Simulation summary

* monoclinic Al4PAsSb2 (Cm), -1.5% strain applied along the [001] axis: r2SCAN me* 0.35 m0
* ilmenite-type MgGeO3 (R-3), -0.5% uniaxial strain along [1-100]: PBEsol me* 0.33 m0
* monoclinic Ba2Y2O5 (C2/m): r2SCAN me* 0.71 m0
* Mn2GeSe4 (I-42m): HLE16 me* 0.91 m0
* orthorhombic SnPb2TeO4Br2 (Amm2), (100)-plane biaxial strain: -2.4%: r2SCAN+SOC me* 0.34 m0
* rhombohedral TlScF6 (R-3): WC me* 0.87 m0
* tetragonal BaSr2AlO4F (I4/mcm), -2.4% biaxial strain parallel to (110), zero out-of-plane strain: HSE06 me* 1.09 m0
* Ge2SeTe, 2D form, +3% uniaxial strain along the shortest lattice vector: GLLB-SC me* 0.11 m0
* monoclinic C12H12S4 (P21/c), external pressure of 3 GPa: r2SCAN+D3(BJ) me* 6.29 m0
* hexagonal Na2SeS (P63mc): LMBJ me* 0.60 m0
* monoclinic PbGe2Br6 (C2/m): vdW-DF-cx (remark: doubtful: the cells may differ in a second way, such as a distortion that only some of them made, so their differences needn't come from the stated change) me* 1.04 m0
* orthorhombic BaGa2Se4 (Cccm): vdW-DF2 me* 0.39 m0
* O1-NiO2, +3% strain applied along the [0001] axis: HSE06+D3 me* 0.89 m0
* UNiCu4 (F-43m): r2SCAN (remark: doubtful: the gap is so narrow that the bands may be inverted) me* 7.64 m0
* monoclinic Ta2O5 (C2/m), (010)-plane biaxial strain: -0.75%: LAK me* 0.75 m0
* trigonal HfMo2S8 (P-3m1): rVV10 me* 0.81 m0
* triclinic C18H4Cl4N4S4 (P-1): r2SCAN+D3(BJ) (remark: doubtful) me* 1.68 m0
* triclinic AuGaBrI3 (P1): rVV10 me* 0.33 m0
* rhombohedral ZnAl4As4S (R3m), -3.6% biaxial strain parallel to (0001), zero out-of-plane strain: PBEsol me* 0.32 m0
* rhombohedral CsIO3 (R3m), (0001)-plane biaxial strain: -0.8%: mBJ me* 0.63 m0
* RbMgCrCl6 (P312), on the lattice of RbMgCrBr6: r2SCAN (remark: doubtful) me* 6.64 m0
* Sc2S2Te (I4/mmm): r2SCAN+rVV10 (remark: doubtful) me* 0.28 m0
* monoclinic C6H8P2O4S (P21/m): LDA me* 4.32 m0
* C2H6N4Se2 (P21/c), +1.5% biaxial strain in the (001) plane, other dimensions held: r2SCAN+D3(BJ) me* 3.36 m0
* 8H-ZnS, +2.4% biaxial strain parallel to (11-20), zero out-of-plane strain: N12 me* 0.19 m0 [experiment: unstrained ZnS (phase not stated): electron mass = 0.28 m_e (300 K)]
* marcasite FeS2 (Pnnm), +1.2% uniaxial strain along [010]: PBEsol me* 1.47 m0
* rhombohedral KScC2O6 (R-3), in the unit cell of KTlC2O6: WC me* 1.46 m0
* K2SnBr6 (I4/m), on the lattice of K2GeBr6: PBEsol me* 0.40 m0
* Sr2CaHf3O9 (Pm): r2SCAN+D3(BJ) me* 0.71 m0
* rhombohedral Mg3HgZnTe5 (R3m): SCAN me* 0.09 m0
* C10H10F6ClN2P (C2/m), +3% shear strain between [100] and [010]: rVV10 (remark: doubtful) me* 3.75 m0
* Pb4H8N2S2 (C2/c): HSE06 (remark: doubtful) me* 0.54 m0